Calculated properties

| formula | symmetry | case | functional | result |
|---|---|---|---|---|
| AgTaO(SeO3)2(100) | No. 63 | top layer Se, then O | r2SCAN+rVV10 | change in distance of the outermost Se atoms from the slab midplane on relaxation -0.06 Å |
| CrRhSnO6 | P42nm | (100) surface, ending in 3 O over CrRhSn | r2SCAN | change in distance of the outermost O atoms from the slab midplane on relaxation 0.06 Å |
| TiNb2C3 | C2/m | (10-1) surface, ending in TiNb2C3 over TiNb2C3 | r2SCAN | change in distance of the outermost C atoms from the slab midplane on relaxation 0.02 Å; change in distance of the outermost Nb atoms from the slab midplane on relaxation -0.13 Å; change in distance of the outermost Ti atoms from the slab midplane on relaxation -0.12 Å |
| Ba8Ca2Mg(010) | No. 12 | top layer Ba8Ca2Mg, then Ba8Ca2Mg | r2SCAN | change in distance of the outermost Ca atoms from the slab midplane on relaxation -0.18 Å; change in distance of the outermost Mg atoms from the slab midplane on relaxation -0.35 Å |
| SrHf(BO3)2(0001) | No. 148 | top layer a half-occupied layer of Sr, then BO3 | r2SCAN | change in distance of the outermost Sr atoms from the slab midplane on relaxation -0.71 Å |
| Cu2Te2O5Cl2(001) | No. 81 | top layer Cu2O2, then 2 Cl | r2SCAN | change in distance of the outermost Cu atoms from the slab midplane on relaxation -0.25 Å; change in distance of the outermost O atoms from the slab midplane on relaxation -0.04 Å |
| K2NiF4-type Ca2GeO4 | I4/mmm | (110) surface, ending in half a plane of O over Ca2GeO2 | r2SCAN | change in distance of the outermost O atoms from the slab midplane on relaxation -0.23 Å |
| Bi3InSn2Se8(100) | No. 12 | top layer Sn, then 2 Se | r2SCAN+rVV10 | change in distance of the outermost Sn atoms from the slab midplane on relaxation -0.28 Å |
| Hf(SeO3)2 | P21/c | (001) surface, ending in Se (out of SeO) over O, O (out of SeO) and O | r2SCAN | change in distance of the outermost Se atoms from the slab midplane on relaxation -0.23 Å |
| Mn4Co3(3-2-12) | No. 148 | top layer Mn4Co3, then Mn4Co3 | r2SCAN | change in distance of the outermost Co atoms from the slab midplane on relaxation 0.04 Å |
| CoAs2 | Pnnm | (001) surface, ending in half a plane of CoAs2 over CoAs2 | r2SCAN | change in distance of the outermost Co atoms from the slab midplane on relaxation -0.11 Å; change in distance of the outermost As atoms from the slab midplane on relaxation -0.11 Å |
| HoPO4 | I41/amd | (100) surface, ending in O over HoPO2 | r2SCAN | change in distance of the outermost O atoms from the slab midplane on relaxation -0.02 Å |